DFT results

Q: What does RPBE//rev-vdW-DF2 give for the reaction CH2OH* → CHOH* + H* on Si-terminated tetragonal WSi2(112)?
A: The activation energy from the adsorbed reactant is 1.71 eV.

Task: estimate the CCSD(T)//ωB97X-D3(BJ) result for the homogeneous gas-phase silylation step SiHCl$_{3}$ + Si$_{2}$Cl$_{6}$ → SiHCl$_{2}$SiCl$_{3}$ + SiCl$_{4}$ (remark: not checked against measurements).
Answer: Δ$_{r}$H(298 K) 8.0 kJ/mol

Q: What does LAK on r²SCAN geometries give for a Ga atom (bonded to 5 O; 2.44 Å from the defect) at an O vacancy holding two H (charge +2; as one H on metal and a hydroxyl; the missing O was bonded to 4 In; nearest metals In at 2.0 Å, In at 2.3 Å, In at 2.4 Å, In at 2.7 Å and In at 3.6 Å) in amorphous In-Ga-Zn oxide (In:Ga:Zn = 2:1:1) (remark: such values missed their lab check; a learned potential made the glass)?
A: The ⁷¹Ga QCC (C_Q) is 18.4 MHz.

Q: What does ωB97M-V//PBE0-D3(BJ) give for the gas-phase reaction SiCl3(OMe) → SiCl3 + OMe (remark: not checked against measurements)?
A: The enthalpy of bond dissociation at 298 K is 488.2 kJ/mol, the Δ$_{r}$G (298 K, 1 bar) is 438 kJ/mol, the Δ$_{r}$G (500 K, 1 bar) is 402 kJ/mol and the Δ$_{r}$G (700 K, 1 bar) is 367 kJ/mol.

Q: What does optB88-vdW//r²SCAN+rVV10 give for the reaction O-H* + Ru(EtCp)2 → O-Ru(EtCp)* + EtCpH (Ru(EtCp)2 = bis(ethylcyclopentadienyl)ruthenium) on β-phase Si$_{3}$N$_{4}$(0001) covered by 6.0 OH and 6.0 NH per nm² (1.50 nm² cell) (remark: not checked against measurements; the slab has a lower form)?
A: The reaction energy to the adsorbed products, relative to the separated reactants is 0.33 eV, the ΔE$_{rxn}$ (separated reactants → separated products) is 1.72 eV, the overall energy change from isolated reactants to isolated products (with annealing of the surface) is 1.64 eV and the E$_{des}$ of the gaseous product is 1.39 eV.

Task: estimate the LDA result for charge-compensated Ba-doped tetragonal Hf$_{0.5}$Zr$_{0.5}$O$_{2}$ (P42/nmc) with Ba on 6.25% of cation sites and vacancies on 3.12% of O sites (clamped to the polar phase's (001) plane at +2% biaxial strain, in its own lowest orientation, one quasi-random Hf15Zr15Ba2O62 cell) (remark: not checked against measurements; the tetragonal cell is distorted, and is tetragonal only on average).
Answer: shortest lattice parameter of the pseudocubic cell 5.010 Å, intermediate pseudocubic lattice parameter 5.092 Å and maximum pseudocubic lattice parameter 5.345 Å

Task: estimate the HSE06 result for N on O's site next to N on O's site in β-Ga2O3 in C2/m (charge +1, spin 1/2, on the O site with 3 Ga at a mean 1.87 Å and the O site with 3 Ga at a mean 1.87 Å, about C2h symmetry, nucleus: Ga with 6 O at 1.91 to 2.12 Å, 4.35 Å from the atom with the most spin, mean of 4 alike) (remark: this charge is never the stable one; the isotropic part lacks core polarization).
Answer: ⁶⁹Ga principal hyperfine coupling constant (smallest in magnitude) -2.80 MHz, middle principal value of A(⁶⁹Ga) by magnitude -3.18 MHz and principal value of A(⁶⁹Ga) with the greatest magnitude -3.42 MHz

Q: What does RPBE//rev-vdW-DF2 give for H$_{2}$(ads) → 2 H(ads) on Rh(111) covered with 2.0 CH$_{2}$CHCH$_{2}$ nm⁻² (1.01 nm² cell) (remark: it may split as it lands)?
A: The activation energy from the adsorbed reactant is 0.01 eV.

Q: What does HSE06+D3(BJ) give for a •O≡Hf3 center near the interface of a-HfO$_{2}$ with single-layer MoS$_{2}$ (2.0 Å into the amorphous HfO2 from interface 1) (remark: one site in one model; the carrier is trapped on other atoms nearby; this method missed its lab check)?
A: The A$_{iso}$(17O) of the atom with the highest spin population, q = 0 is -49.0 MHz.

Task: estimate the r²SCAN result for an O atom (bonded to 3 Ga; 3.77 Å from the defect) at interstitial H (charge -1; as a hydroxyl; nearest metals Ga at 2.3 Å, Zn at 2.5 Å, Ga at 2.8 Å, Zn at 2.8 Å and Ga at 2.9 Å) in amorphous oxide with a metal composition of In:Ga:Zn = 1:3:2 (remark: such values missed their lab check; a learned potential made the glass; metals trap two of the electrons, and in HSE06 such forms are almost never as stable as charge +1).
Answer: ¹⁷O C_Q 5.25 MHz and asymmetry parameter of the nuclear quadrupole interaction 0.51

Task: estimate the B2GP-PLYP-D3(BJ)//ωB97X-D3(BJ) result for gaseous SnCl(NMe2) (name: chloro(dimethylamido)tin) (remark: not checked against measurements).
Answer: first vertical ionization energy 8.48 eV, E(neutral) − E(anion) with both at the neutral equilibrium geometry 0.45 eV, adiabatic electron affinity 0.79 eV and vertical electron detachment energy of the anion 1.43 eV

Task: estimate the HSE06-D3(BJ)//r²SCAN+rVV10 result for the reaction O-H* + HfCl4 → O-HfCl3* + HCl at a full inhibitor layer of (dimethylamino)trimethylsilane (bound by SiMe3(NMe2) + H* → SiC3H9* + C2H7N; 0.7 per nm²) on SiOCH, modeled as methylated amorphous SiO$_{2}$ with 2.8 Si-CH$_{3}$ and 1.4 OH per nm² (1.45 nm² cell) (remark: not checked against measurements; one patch of a glass that a learned potential made; the slab may have a lower form).
Answer: ΔE$_{TS}$ (vs. separated reactants) 0.14 eV, activation barrier relative to the adsorbed state 0.77 eV, shift of the transition-state energy by the inhibitor, inhibited less uninhibited surface, each at its best site 0.54 eV, reaction energy to the adsorbed products, relative to the separated reactants -0.17 eV and ΔE$_{rxn}$ (separated reactants → separated products) 0.16 eV

Q: What does HSE06 on r²SCAN geometries give for an O atom (bonded to 1 In, 1 Ga and 1 Zn at 1.81 to 2.08 Å) in amorphous oxide with a metal composition of In:Ga:Zn = 2:1:2 (defect-free, quenched sample 2) (remark: such values missed their lab check; a learned potential made the glass)?
A: The ¹⁷O C_Q is 4.27 MHz.

Task: estimate the HSE06 on r²SCAN geometries result for an O atom (bonded to 1 In, 1 Ga and 1 Zn; 3.08 Å from the defect) at an O vacancy (charge +2; the missing O was bonded to 2 In and 2 Ga; nearest metals Ga at 2.0 Å, Ga at 2.3 Å, In at 2.5 Å, In at 2.5 Å and Ga at 3.0 Å) in amorphous InGaZnO$_{4}$ quenched at 3 K/ps (remark: such values missed their lab check; a learned potential made the glass).
Answer: ¹⁷O C_Q 5.35 MHz

Q: What does r²SCAN-D4//ωB97X-D3(BJ) give for dissociative electron attachment to gas-phase MoF$_{2}$Cl$_{3}$ yielding MoFCl$_{3}$⁻ + F (remark: not checked against measurements)?
A: The thermochemical onset at 0 K is 1.41 eV.

Task: estimate the rev-vdW-DF2 result for single Na atom on freestanding 1H-TaS$_{2}$ monolayer with an S divacancy formed by removing the top and bottom S atoms of one column (where it lands).
Answer: net Bader charge of Na 0.87 e, Hirshfeld moment on Na 0.00 μ_B, net spin moment 0 μ_B, r$_{min}$(Na–S) 2.91 Å and r$_{min}$(Na–Ta) 3.42 Å

Task: estimate the rev-vdW-DF2 result for N in place of one Ta atom 0.6 Å below the N-terminated ε-TaN(10-11) surface (N relaxes off the site) (remark: metastable, as the impurity lies over 1 eV lower away from the site).
Answer: Δz of N from the topmost clean-surface atoms (positive outward) 0.56 Å, Δr(N) relative to the lattice site 2.07 Å, distance from the N atom to its nearest N neighbor 1.25 Å, net Bader charge of N -0.41 e and greatest distance moved by a host atom 0.21 Å

Task: estimate the transition-state theory on r²SCAN+rVV10 (no better than guessing on published processes) result for the initial uptake of tricarbonyl(trimethylenemethane)ruthenium with no inhibitor on clean tungsten (110) versus OH-terminated amorphous SiO$_{2}$ (4.1 OH/nm²) (precursor at 10 Pa) (remark: this method missed its lab check on sticking probabilities; first steps on ideal surfaces, not a film's selectivity; one patch of a glass that a learned potential made; the limits are for a further step that takes 1 s or no time; the reference surface relaxed to a lower form; the slab has a lower form; this approach missed its lab check on selectivity; uptake on W(110) may be too high).
Answer: lower bound on log10(r$_{uptake}$ on W(110) / r$_{uptake}$ on SiO$_{2}$) at 250 °C 7.3, lower bound on log10(r$_{uptake}$ on W(110) / r$_{uptake}$ on SiO$_{2}$) at 350 °C 7.0, upper estimate of log10 of the uptake rate on W(110) relative to SiO$_{2}$ at 250 °C 8.8 and upper estimate of log10 of the uptake rate on W(110) relative to SiO$_{2}$ at 350 °C 10.3

Task: estimate the ωB97X-D3(BJ) result for gaseous Ru(Me-amd)2(CO)2 (name: dicarbonylbis(N,N'-dimethylacetamidinato)ruthenium).
Answer: center-to-ligand d$_{min}$(Ru–N) 2.086 Å, longest Ru–N distance from the central atom to a ligand 2.122 Å, distance between the central Ru atom and a coordinating C atom 1.870 Å, C–Ru–C angle 93 deg, θ$_{min}$(C–Ru–N) 93 deg and maximum C-Ru-N angle 166 deg

Task: estimate the r²SCAN result for bulk InAs (F-43m) in which 1.56% of the indium sites are occupied by silicon (impurity density 2.8×10²⁰ cm⁻³) (periodic array of neutral dopants, at the undoped r2SCAN+rVV10 lattice, no spin-orbit coupling) (remark: not checked against measurements).
Answer: penetration of the Fermi level into the rigid conduction band of the undoped host filled with as many electrons 1.201 eV and N(E$_{F}$) of the undoped host with rigid bands filled to the same electron concentration 1.8e+21 per eV per cm³

Task: estimate the B2GP-PLYP-D3(BJ)//ωB97X-D3(BJ) result for the gas-phase dissociation LaCl3(NHMe2) → LaCl2(NHMe2) + Cl (remark: not checked against measurements).
Answer: D_0 5.69 eV

Task: estimate the optB88-vdW//rev-vdW-DF2 result for SiCl(CH$_{3}$)$_{3}$(ads) → Si(CH$_{3}$)$_{3}$(ads) + Cl(ads) on the Co(0001) surface (remark: not checked against measurements).
Answer: Δ$_{r}$E for separately adsorbed species -0.69 eV

Task: estimate the HSE06-D3(BJ) on r²SCAN+rVV10 geometries result for one HF molecule on free-standing monolayer h-BN with a triangular nine-atom hole (six B and three N) whose 9 rim atoms each carry one H (remark: r2SCAN+rVV10 missed its lab check on the few such cases measured).
Answer: adsorption energy (in its physisorption well on the way in, negative if bound) -0.490 eV, ΔE (in-pore well, vs. free gas) -0.49 eV and adsorption energy (in its physisorption well on the way out, negative if bound) -0.390 eV

Q: What does PBEsol on HSE06 geometries give for a Si dangling bond (backed by two Si and one O) (charge 0; spin moment 1 μB; 0.5 Å into the Si from the Si/SiO2 interface at the channel's lower face; nearest its centre are Si at 0.0 Å, O at 1.7 Å and Si at 2.3 Å) in a stack of aluminum-doped HfO$_{2}$/SiO$_{2}$ on (001) silicon (remark: atoms' shifts narrowly missed their lab check; one small model of the interface)?
A: The change in initial-state Si 2p binding energy caused by the defect at one atom 0.0 Å from its centre is 0.11 eV, the change in initial-state O 1s binding energy caused by the defect at one atom 1.7 Å from its centre is 0.08 eV, the defect-induced Si 2p core-level binding energy shift (initial-state approximation, mean of 2 atoms at 2.3 Å from the defect centre) is 0.06 eV, the change in initial-state Si 2p binding energy caused by the defect at one atom 3.1 Å from its centre is 0.02 eV, the change in initial-state Si 2p binding energy caused by the defect at one atom 3.6 Å from its centre is 0.01 eV and the change in initial-state Si 2p binding energy caused by the defect at one atom 3.7 Å from its centre is 0.01 eV.

Task: estimate the r²SCAN result for Co on Al's site in alpha-Al2O3 in R-3c (in its lowest form at each charge) (remark: the supercell may bias an open shell's anisotropy; not checked against measurements).
Answer: lowest eigenvalue of the elastic dipole tensor in charge state -1, with the Fermi level at the VBM (positive for lattice expansion) 2.3 eV, intermediate principal value of the elastic dipole tensor (positive = expansive) for charge state -1, Fermi level at the VBM 12.4 eV and maximum eigenvalue of the elastic dipole tensor P$_{ij}$ for q = -1 and E$_{F}$ = E$_{VBM}$ (positive = expansive) 12.4 eV

Task: estimate the r²SCAN result for Y replacing C in 4H-SiC in P6$_{3}$mc, hexagonal (on the 2a site with 4 Si neighbours at a mean 1.89 Å).
Answer: μ_Y in the PAW sphere at defect charge state q = +4 0.18 μ_B and μ_Y in the PAW sphere at defect charge state q = +2 0.28 μ_B

Task: estimate the optB88-vdW//rev-vdW-DF2 result for the reaction CN* → C* + N* on Al/Ni-terminated NiAl(110) precovered with 10.7 O per nm² (0.94 nm² cell) (remark: not checked against measurements; the surface itself rearranges).
Answer: Δ$_{r}$E for separately adsorbed species -0.20 eV

Task: estimate the r²SCAN+rVV10 result for RuO$_{4}$ on a suspended single layer of WSe$_{2}$ (coverage 0.66 per nm², intact) (remark: not checked against measurements; the gap nearly closes, so it's sensitive to the cell and method).
Answer: adsorption energy (negative if bound) -0.46 eV

Q: What does rev-vdW-DF2 give for SiI$_{2}$ adsorbed on the Si-terminated NbSi$_{2}$(10$\bar{1}$2) surface (remark: the surface itself rearranges; some starts fell apart, so it may be short-lived)?
A: The shortest interfacial I–Nb bond, adsorbate I to surface Nb is 2.92 Å, the shortest bond between an Si atom of the adsorbate and an Si atom of the surface is 2.45 Å, the shortest interfacial Si–Nb bond, adsorbate Si to surface Nb is 2.75 Å and the maximum I–Si bond distance in the adsorbate is 2.84 Å.

Task: estimate the LDA result for polar orthorhombic (Pca21) ZrO$_{2}$ with Al on 6.25% of the cation sites and compensating vacancies on 1.56% of the O sites ((001) film at +2% biaxial strain, one quasi-random Zr30Al2O63 cell, single domain, axis 1 the long one and 3 along the polarization as counted from fluorite) (remark: not checked against measurements).
Answer: elastic constant C$_{11}$ 268 GPa, elastic constant C$_{22}$ 358 GPa, elastic constant C$_{33}$ 358 GPa, elastic constant C$_{23}$ 124 GPa, elastic constant C$_{13}$ 98 GPa and elastic constant C$_{12}$ 91 GPa

Task: estimate the rev-vdW-DF2 result for the Si-terminated TaSi$_{2}$(10$\bar{1}$2) slab with O substituted at one Si site 1.9 Å below the surface (O relaxes off the site).
Answer: Δz of O from the topmost clean-surface atoms (positive outward) -0.25 Å, Δr(O) relative to the lattice site 1.89 Å, distance between O and the closest Si atom 1.79 Å, distance between O and the closest Ta atom 1.99 Å, net Bader charge of O -1.38 e and greatest distance moved by a host atom 0.29 Å

Q: What does B2GP-PLYP-D3(BJ)//ωB97X-D3(BJ) give for gaseous HCOF (name: formyl fluoride) (remark: not checked against measurements; the ion is at best metastable)?
A: The adiabatic electron affinity is -0.62 eV and the vertical electron detachment energy of the anion is 0.71 eV.